{"formula": "monoclinic Mn5CrO12", "sg": "C2/m", "case": "at T = 300 K", "xc": "r2SCAN+U+rVV10", "phonon thermal conductivity in the a direction inside one 100 nm grain [W/(m K)]": 51, "lattice thermal conductivity along the b axis within a single 100 nm grain [W/(m K)]": 46, "κL along c in a single 100 nm grain [W/(m K)]": 3.5}
{"formula": "tetragonal SrCa2SbN", "sg": "P4/mmm", "case": "at T = 300 K", "xc": "DFT-r2SCAN", "phonon thermal conductivity in the a direction inside one 100 nm grain [W/(m K)]": 3.7, "lattice thermal conductivity along the b axis within a single 100 nm grain [W/(m K)]": 3.7, "κL along c in a single 100 nm grain [W/(m K)]": 2.8}
{"formula": "monoclinic Cs3LaY2S6", "sg": "C2/m", "case": "at T = 300 K", "xc": "r2SCAN+rVV10", "phonon thermal conductivity in the a direction inside one 100 nm grain [W/(m K)]": 2.1, "lattice thermal conductivity along the b axis within a single 100 nm grain [W/(m K)]": 2.0, "κL along c in a single 100 nm grain [W/(m K)]": 1.3}
{"formula": "monoclinic MgPTe3", "sg": "C2/m", "case": "at T = 300 K", "xc": "r2SCAN+rVV10", "phonon thermal conductivity in the a direction inside one 100 nm grain [W/(m K)]": 2.1, "lattice thermal conductivity along the b axis within a single 100 nm grain [W/(m K)]": 2.0, "κL along c in a single 100 nm grain [W/(m K)]": 0.50}
{"formula": "GaGeAsSe", "sg": "P3m1", "case": "at 600 K", "xc": "r2SCAN+rVV10", "phonon thermal conductivity in the a direction inside one 100 nm grain [W/(m K)]": 7.4, "lattice thermal conductivity along the b axis within a single 100 nm grain [W/(m K)]": 7.4, "κL along c in a single 100 nm grain [W/(m K)]": 0.59}
{"formula": "orthorhombic BaSrMgSb2", "sg": "Cmc2_1", "case": "at T = 300 K", "xc": "r2SCAN+rVV10", "phonon thermal conductivity in the a direction inside one 100 nm grain [W/(m K)]": 1.9, "lattice thermal conductivity along the b axis within a single 100 nm grain [W/(m K)]": 1.0, "κL along c in a single 100 nm grain [W/(m K)]": 1.3}
{"formula": "monoclinic CuBSe2", "sg": "C2/m", "case": "at T = 300 K", "xc": "DFT-r2SCAN", "remark": "metallic, and in good metals electrons carry most of the heat; the lattice part leaves out scattering by electrons, so may be too high", "phonon thermal conductivity in the a direction inside one 100 nm grain [W/(m K)]": 1.8, "lattice thermal conductivity along the b axis within a single 100 nm grain [W/(m K)]": 1.1, "κL along c in a single 100 nm grain [W/(m K)]": 2.0}
{"formula": "stranskiite (CuZn2(AsO4)2)", "case": "at T = 300 K", "xc": "DFT-r2SCAN", "phonon thermal conductivity in the a direction inside one 100 nm grain [W/(m K)]": 4.9, "lattice thermal conductivity along the b axis within a single 100 nm grain [W/(m K)]": 3.9, "κL along c in a single 100 nm grain [W/(m K)]": 3.2}
{"formula": "MgMnO2", "sg": "R-3m", "case": "at 300 K", "xc": "r2SCAN+U", "phonon thermal conductivity in the a direction inside one 100 nm grain [W/(m K)]": 11, "lattice thermal conductivity along the b axis within a single 100 nm grain [W/(m K)]": 11, "κL along c in a single 100 nm grain [W/(m K)]": 7.0}
{"formula": "orthorhombic BeB2C2", "sg": "Pmmn", "case": "at T = 600 K", "xc": "DFT-r2SCAN", "phonon thermal conductivity in the a direction inside one 100 nm grain [W/(m K)]": 46, "lattice thermal conductivity along the b axis within a single 100 nm grain [W/(m K)]": 9.5, "κL along c in a single 100 nm grain [W/(m K)]": 44}
{"formula": "Cu2RhF6", "sg": "Pnnm", "case": "at 300 K", "xc": "DFT-r2SCAN", "phonon thermal conductivity in the a direction inside one 100 nm grain [W/(m K)]": 1.2, "lattice thermal conductivity along the b axis within a single 100 nm grain [W/(m K)]": 2.1, "κL along c in a single 100 nm grain [W/(m K)]": 2.5}
{"formula": "monoclinic Mg2MoO4(SeO3)", "sg": "P2_1", "case": "at T = 600 K", "xc": "DFT-r2SCAN", "phonon thermal conductivity in the a direction inside one 100 nm grain [W/(m K)]": 1.3, "lattice thermal conductivity along the b axis within a single 100 nm grain [W/(m K)]": 1.1, "κL along c in a single 100 nm grain [W/(m K)]": 1.2}
{"formula": "NaNbO2", "sg": "P63/mmc", "case": "at 300 K", "xc": "DFT-r2SCAN", "phonon thermal conductivity in the a direction inside one 100 nm grain [W/(m K)]": 27, "lattice thermal conductivity along the b axis within a single 100 nm grain [W/(m K)]": 27, "κL along c in a single 100 nm grain [W/(m K)]": 4.8}
{"formula": "4H-SnSe2", "sg": "P63mc", "case": "at 300 K", "xc": "r2SCAN+rVV10", "phonon thermal conductivity in the a direction inside one 100 nm grain [W/(m K)]": 6.6, "lattice thermal conductivity along the b axis within a single 100 nm grain [W/(m K)]": 6.6, "κL along c in a single 100 nm grain [W/(m K)]": 0.64}
{"formula": "MgAlON", "sg": "Pca21", "case": "at 300 K", "xc": "DFT-r2SCAN", "phonon thermal conductivity in the a direction inside one 100 nm grain [W/(m K)]": 32, "lattice thermal conductivity along the b axis within a single 100 nm grain [W/(m K)]": 27, "κL along c in a single 100 nm grain [W/(m K)]": 39}
{"formula": "monoclinic Ca2Zn2P3", "sg": "C2/m", "case": "at T = 600 K", "xc": "DFT-r2SCAN", "phonon thermal conductivity in the a direction inside one 100 nm grain [W/(m K)]": 1.0, "lattice thermal conductivity along the b axis within a single 100 nm grain [W/(m K)]": 1.9, "κL along c in a single 100 nm grain [W/(m K)]": 1.2}
{"formula": "rhombohedral Ba2Mg(BO3)2", "sg": "R-3m", "case": "at T = 300 K", "xc": "DFT-r2SCAN", "phonon thermal conductivity in the a direction inside one 100 nm grain [W/(m K)]": 3.3, "lattice thermal conductivity along the b axis within a single 100 nm grain [W/(m K)]": 3.3, "κL along c in a single 100 nm grain [W/(m K)]": 1.8}
{"formula": "CaZrN2", "sg": "R-3m", "case": "at 600 K", "xc": "DFT-r2SCAN", "phonon thermal conductivity in the a direction inside one 100 nm grain [W/(m K)]": 5.7, "lattice thermal conductivity along the b axis within a single 100 nm grain [W/(m K)]": 5.7, "κL along c in a single 100 nm grain [W/(m K)]": 3.2}
{"formula": "orthorhombic Ba2Sc2O5", "sg": "Ima2", "case": "at T = 600 K", "xc": "DFT-r2SCAN", "phonon thermal conductivity in the a direction inside one 100 nm grain [W/(m K)]": 1.4, "lattice thermal conductivity along the b axis within a single 100 nm grain [W/(m K)]": 1.5, "κL along c in a single 100 nm grain [W/(m K)]": 1.8}
{"formula": "monoclinic Ba2SnTe2S2", "sg": "P2_1/m", "case": "at T = 300 K", "xc": "r2SCAN+rVV10", "phonon thermal conductivity in the a direction inside one 100 nm grain [W/(m K)]": 0.54, "lattice thermal conductivity along the b axis within a single 100 nm grain [W/(m K)]": 0.68, "κL along c in a single 100 nm grain [W/(m K)]": 0.63}
{"formula": "orthorhombic Cs2Ag2ZrTe4", "sg": "C222", "case": "at T = 300 K", "xc": "r2SCAN+rVV10", "phonon thermal conductivity in the a direction inside one 100 nm grain [W/(m K)]": 0.59, "lattice thermal conductivity along the b axis within a single 100 nm grain [W/(m K)]": 0.42, "κL along c in a single 100 nm grain [W/(m K)]": 0.56}
{"formula": "trigonal AgZnGaF6", "sg": "P-31c", "case": "at T = 300 K", "xc": "DFT-r2SCAN", "phonon thermal conductivity in the a direction inside one 100 nm grain [W/(m K)]": 1.8, "lattice thermal conductivity along the b axis within a single 100 nm grain [W/(m K)]": 1.8, "κL along c in a single 100 nm grain [W/(m K)]": 0.87}
{"formula": "CaMgNiF6", "sg": "P-31c", "case": "at 600 K", "xc": "r2SCAN+U", "phonon thermal conductivity in the a direction inside one 100 nm grain [W/(m K)]": 3.5, "lattice thermal conductivity along the b axis within a single 100 nm grain [W/(m K)]": 3.5, "κL along c in a single 100 nm grain [W/(m K)]": 2.4}
{"formula": "YMn2O5", "sg": "Pbam", "case": "at 300 K", "xc": "r2SCAN+U", "phonon thermal conductivity in the a direction inside one 100 nm grain [W/(m K)]": 4.4, "lattice thermal conductivity along the b axis within a single 100 nm grain [W/(m K)]": 6.5, "κL along c in a single 100 nm grain [W/(m K)]": 8.1}